First-principles data

1. polar Pca2₁ phase of Hf0.5Zr0.5O2 with 6.25 cat.% Ga and compensating vacancies on 1.56% of O sites, biaxially strained (+2%) (001) film, single Hf15Zr15Ga2O63 SQS, coherent polarization reversal through the tetragonal structure: HSE06 on r2SCAN+rVV10 geometries (remark: not checked against measurements; the tetragonal structure is distorted) switching barrier E_b 25.5 meV per formula unit
2. wurtzite ZnO with Na on 4.17% of the cation sites and Sc on 4.17% of the cation sites, stress-free, one quasi-random Zn44Na2Sc2O48 cell, lowest unconstrained path found for polarization reversal in 48 formula units: r2SCAN+rVV10 (remark: not checked against measurements) switching barrier E_b 61.1 meV per formula unit
3. wurtzite ZnO with Ca on 33.3% of the cation sites, stress-free, one quasi-random Zn32Ca16O48 cell, lowest unconstrained path found for polarization reversal in 48 formula units: LDA (remark: not checked against measurements) switching barrier E_b 36.3 meV per formula unit
4. polar orthorhombic (Pca21) ZrO2 with Y on 6.25% of the cation sites and compensating vacancies on 1.56% of the O sites, (001) film at 0% biaxial strain, one quasi-random Zr30Y2O63 cell, uniform polarization reversal with the polar and spacer layers swapping roles: PBEsol (remark: not checked against measurements) switching barrier E_b 33.6 meV per formula unit, energy difference between the reversed and initial states at fixed dopant positions 16.6 meV per formula unit, half of the polarisation reversal 2P_s along the c-axis 48.3 μC/cm²
5. polar orthorhombic (Pca21) Hf0.5Zr0.5O2 with La on 6.25% of the cation sites and compensating vacancies on 1.56% of the O sites, (111) film at +2% biaxial strain, one quasi-random Hf15Zr15La2O63 cell, uniform polarization reversal with oxygen crossing the cation planes, through Pbcm: r2SCAN (remark: not checked against measurements) switching barrier E_b 156.0 meV per formula unit, energy difference between the reversed and initial states at fixed dopant positions 0.0 meV per formula unit, half of the polarisation reversal 2P_s along the c-axis 70.9 μC/cm²
6. Hf0.5Zr0.5O2 (Pca2₁) doped with Sn at 12.5% of the cation sublattice, mechanically free, single SQS configuration Hf14Zr14Sn4O64, uniform polarization flip, spacer layers turn polar and polar layers turn into spacers: r2SCAN+rVV10 (remark: not checked against measurements) switching barrier E_b 52.1 meV per formula unit, energy difference between the reversed and initial states at fixed dopant positions 0.9 meV per formula unit, half of the polarisation reversal 2P_s along the c-axis 49.5 μC/cm²
7. o-Hf0.25Zr0.75O2 (Pca2₁, polar) with 4.69% of O sites vacant and uncompensated, no applied stress, one quasirandom Zr24Hf8O61 supercell, single-domain homogeneous reversal by way of the T phase (P4_2/nmc): PBEsol (remark: not checked against measurements) switching barrier E_b 52.0 meV per formula unit, energy difference between the reversed and initial states at fixed dopant positions 0.3 meV per formula unit, half of the polarisation reversal 2P_s along the c-axis 57.7 μC/cm²
8. wurtzite Al0.75Sc0.25N with Mg on 2.08% of the cation sites and O on 2.08% of the anion sites, stress-free, one quasi-random Al35Sc12MgN47O cell, uniform polarization reversal through the layered hexagonal structure: r2SCAN+rVV10 (remark: not checked against measurements) switching barrier E_b 120.1 meV per formula unit, energy difference between the reversed and initial states at fixed dopant positions 11.3 meV per formula unit
9. w-ZnO:Mg with Mg at 33.3% of cation sites, (0001) thin film, in-plane biaxial strain +1%, one Zn32Mg16O48 quasirandom supercell, homogeneous ferroelectric switching along the path through the planar h-BN-like configuration: LDA (remark: not checked against measurements) switching barrier E_b 155.9 meV per formula unit, energy difference between the reversed and initial states at fixed dopant positions -0.1 meV per formula unit
10. ZrO2 in the polar orthorhombic Pca2_1 structure with La replacing 6.25% and Ce replacing 3.12% of the cations, charge-balanced by vacancies on 1.56% of the O sites, zero stress, single Zr29La2CeO63 SQS, lowest-energy unconstrained switching path found, 32 f.u. reversed: r2SCAN+rVV10 (remark: not checked against measurements; the saddle is unconfirmed) switching barrier E_b 26.5 meV per formula unit
11. polar orthorhombic (Pca21) Hf0.5Zr0.5O2 with Ta on 6.25% of the cation sites and N on 3.12% of the anion sites, stress-free, one quasi-random Hf15Zr15Ta2O62N2 cell, lowest unconstrained path found for polarization reversal in 32 formula units: r2SCAN+rVV10 (remark: not checked against measurements) switching barrier E_b 58.1 meV per formula unit
12. La- and Nb-codoped o-ZrO2 (Pca2₁), La at 6.25% and Nb at 6.25% of the cation sublattice, zero stress, single Zr28La2Nb2O64 SQS, lowest-energy unconstrained switching path found, 32 f.u. reversed: r2SCAN+rVV10 (remark: not checked against measurements; its saddle is one of uniform reversal) switching barrier E_b 19.1 meV per formula unit